DFT results

Within r2SCAN, InAu4Mg3 (P4/mmm, no. 123) is found to have an elastic constant C11 of 152 GPa, an elastic constant C12 of 46.2 GPa, an elastic constant C13 of 87.4 GPa, an elastic constant C33 of 113 GPa, an elastic constant C44 of 47.2 GPa and an elastic constant C66 of 9.9 GPa.
Sr2In2Sn3 (C2/m) was studied in r2SCAN, where its elastic constant C11 equals 58.1 GPa, its elastic constant C12 equals 30.2 GPa, its elastic constant C13 equals 18.4 GPa, its elastic constant C22 equals 71.2 GPa, its elastic constant C23 equals 27.2 GPa and its elastic constant C33 equals 80.2 GPa.
Bi2SmO4I (P4/mmm, no. 123) was studied in r2SCAN, where its elastic constant C11 equals 163 GPa, its elastic constant C12 equals 78.9 GPa, its elastic constant C13 equals 32.8 GPa, its elastic constant C33 equals 81.1 GPa, its elastic constant C44 equals 26.1 GPa and its elastic constant C66 equals 76.2 GPa.
Within r2SCAN, CaMg4Ag2 (P42/mnm) is found to have an elastic constant C11 of 57.4 GPa, an elastic constant C12 of 38.8 GPa, an elastic constant C13 of 38.1 GPa, an elastic constant C33 of 73.5 GPa, an elastic constant C44 of 31.2 GPa and an elastic constant C66 of 26.5 GPa.